Calculated properties

When gaseous BFCl2⁺ (doublet, cation of: dichlorofluoroborane) is calculated with ωB97X-D3(BJ), the harmonic wavenumber (mode 1 of 6 in ascending order) is 248 cm-1, the harmonic wavenumber (mode 2 of 6 in ascending order) is 316 cm-1, the harmonic wavenumber (mode 3 of 6 in ascending order) is 448 cm-1, the harmonic wavenumber (mode 4 of 6 in ascending order) is 593 cm-1, the harmonic wavenumber (mode 5 of 6 in ascending order) is 702 cm-1 and the harmonic wavenumber (mode 6 of 6 in ascending order) is 1553 cm-1.
We ran r2SCAN+rVV10 on a gain peak (mostly the bend of NH bonded to two Si; the higher in wavenumber of 2 such) in the infrared difference spectrum (after less before, reacting groups only, field normal to the surface, 20 cm-1 line width) of the step N-H* + Si(nPr)Cl3 → N-Si(nPr)Cl2* + HCl on β-Si₃N₄(0001) with 6.0 NH₂/nm² and 6.0 NH/nm² (1.5 nm² cell) (remark: such values missed their lab check in r2SCAN+rVV10; the product may have lower forms) and found that its harmonic wavenumber is 1297 cm-1.